Calculations on Y4ScAlN6 (C2/m) with r2SCAN+D3(BJ)+SOC (remark: doubtful: it includes the strain energy of another functional's geometry) yield a formation energy of -1.81 eV per atom.

Calculations on Pb4HgSe3Te2 (R3m) with r2SCAN+rVV10+SOC (remark: doubtful: it includes the strain energy of another functional's geometry) yield a formation energy of -0.39 eV per atom.

Calculations on hexagonal Ni$_{3}$Sb (P6$_{3}$/mmc, #194) with DFT-LDA yield a formation energy of -0.11 eV per atom. In experiments on Ni3Sb (δ, Pmmn), the formation enthalpy is -75.3 kJ/mol.

Calculations on monoclinic IrO$_{4}$Tl$_{4}$ (C2/m, #12) with optB86b-vdW (remark: doubtful: it includes the strain energy of another functional's geometry) yield a formation energy of -0.68 eV per atom.

With r2SCAN+D3(BJ)-ATM, we obtain for monoclinic Li$_{2}$STe$_{3}$Tl$_{2}$ (C2, #5) a formation energy of -0.60 eV per atom.

With PET-OMAD-S (machine-learned potential), we obtain for orthorhombic AsIn$_{3}$P$_{2}$ (Pmn2$_{1}$, #31) a formation energy of -0.20 eV per atom.

With optPBE-vdW, we obtain for W3Ge5As (C2) a formation energy of 0.30 eV per atom.

Calculations on orthorhombic BrSY (Pmmn, #59) with HSE (remark: doubtful: it includes the strain energy of another functional's geometry) yield a formation energy of -2.29 eV per atom.

Calculations on tetragonal Ag$_{2}$Cu$_{3}$Ta (P4mm, #99) with r²SCAN yield a formation energy of 0.16 eV per atom.

With GGA-PBEsol, we obtain for trigonal AsBInP (P3m1, #156) a formation energy of 0.15 eV per atom.

Calculations on tetragonal AgMg$_{2}$Pt (P4/mmm, #123) with DFT-LDA yield a formation energy of -0.56 eV per atom.

With AM05, we obtain for tetragonal HfNTa$_{2}$ (P4/nmm, #129) (remark: doubtful: it includes the strain energy of another functional's geometry) a formation energy of -0.85 eV per atom.

With HSE, we obtain for HfNbTi2N2 (Pm) a formation energy of -1.26 eV per atom.

Calculations on hexagonal N$_{5}$TaW$_{4}$ (P$\bar{6}$m2, #187) with r²SCAN yield a formation energy of -0.38 eV per atom.

Calculations on tetragonal AuBa$_{2}$Mg (P4/mmm, #123) with r²SCAN yield a formation energy of -0.39 eV per atom.

With r²SCAN, we obtain for monoclinic ClF$_{3}$N$_{4}$Th$_{4}$ (Cm, #8) a formation energy of -2.90 eV per atom.